Simulation summary

## HfSe2 in #137
HISS results
me*: 0.41 m₀

## K3SbO4 in #44
SCAN results
me*: 0.52 m₀